* amorphous Al59Hf41 oxide: r2SCAN+rVV10 (remark: a learned potential made the glass) constant-volume specific heat (harmonic approximation, 500 K) 0.499 kJ/(kg K), constant-volume specific heat (harmonic approximation, 600 K) 0.521 kJ/(kg K)
* glassy Bi0.34Ti0.07Te0.59O1.83: r2SCAN+rVV10 (remark: a learned potential made the glass) constant-volume specific heat (harmonic approximation, 500 K) 0.360 kJ/(kg K), constant-volume specific heat (harmonic approximation, 600 K) 0.369 kJ/(kg K)
* glassy In0.63Ga0.27Zn0.1O1.45: r2SCAN+rVV10 (remark: a learned potential made the glass) constant-volume specific heat (harmonic approximation, 500 K) 0.458 kJ/(kg K), constant-volume specific heat (harmonic approximation, 600 K) 0.471 kJ/(kg K)
* glassy Si0.63Y0.37O1.815: r2SCAN+rVV10 (remark: a learned potential made the glass) constant-volume specific heat (harmonic approximation, 500 K) 0.727 kJ/(kg K), constant-volume specific heat (harmonic approximation, 600 K) 0.765 kJ/(kg K)
* melt-quenched amorphous Fe63Nb14Ni23: DFT-r2SCAN (remark: a learned potential made the glass; some cells are partly ordered) constant-volume specific heat (harmonic approximation, 500 K) 0.393 kJ/(kg K), constant-volume specific heat (harmonic approximation, 600 K) 0.396 kJ/(kg K)
* amorphous Ge18Te82: r2SCAN+rVV10 (remark: a learned potential made the glass) constant-volume specific heat (harmonic approximation, 500 K) 0.210 kJ/(kg K), constant-volume specific heat (harmonic approximation, 600 K) 0.211 kJ/(kg K)
* glassy S65Sb21Te14: r2SCAN+rVV10 (remark: a learned potential made the glass) constant-volume specific heat (harmonic approximation, 500 K) 0.376 kJ/(kg K), constant-volume specific heat (harmonic approximation, 600 K) 0.380 kJ/(kg K)
* glassy AlHfOxNy (Al:Hf = 56:44, O:N = 55:45): r2SCAN+rVV10 (remark: a learned potential made the glass) constant-volume specific heat (harmonic approximation, 500 K) 0.448 kJ/(kg K), constant-volume specific heat (harmonic approximation, 600 K) 0.468 kJ/(kg K)
* melt-quenched amorphous Cu6Fe34Ni60: DFT-r2SCAN (remark: a learned potential made the glass; some cells are partly ordered) constant-volume specific heat (harmonic approximation, 100 K) 0.240 kJ/(kg K), constant-volume specific heat (harmonic approximation, 150 K) 0.321 kJ/(kg K), constant-volume specific heat (harmonic approximation, 200 K) 0.362 kJ/(kg K), constant-volume specific heat (harmonic approximation, 250 K) 0.384 kJ/(kg K), constant-volume specific heat (harmonic approximation, 300 K) 0.397 kJ/(kg K), constant-volume specific heat (harmonic approximation, 400 K) 0.411 kJ/(kg K)
* glassy Ta0.52Ba0.19Ti0.17W0.12O2.19: r2SCAN+rVV10 (remark: a learned potential made the glass) constant-volume specific heat (harmonic approximation, 500 K) 0.378 kJ/(kg K), constant-volume specific heat (harmonic approximation, 600 K) 0.392 kJ/(kg K)
* glassy HfSiOxNy (Hf:Si = 75:25, O:N = 84:16): r2SCAN+rVV10 (remark: a learned potential made the glass) constant-volume specific heat (harmonic approximation, 500 K) 0.362 kJ/(kg K), constant-volume specific heat (harmonic approximation, 600 K) 0.377 kJ/(kg K)
* glassy ZrAlOxNy (Zr:Al = 67:33, O:N = 51:49): r2SCAN+rVV10 (remark: a learned potential made the glass) constant-volume specific heat (harmonic approximation, 100 K) 0.173 kJ/(kg K), constant-volume specific heat (harmonic approximation, 150 K) 0.279 kJ/(kg K), constant-volume specific heat (harmonic approximation, 200 K) 0.365 kJ/(kg K), constant-volume specific heat (harmonic approximation, 250 K) 0.432 kJ/(kg K), constant-volume specific heat (harmonic approximation, 300 K) 0.482 kJ/(kg K), constant-volume specific heat (harmonic approximation, 400 K) 0.547 kJ/(kg K)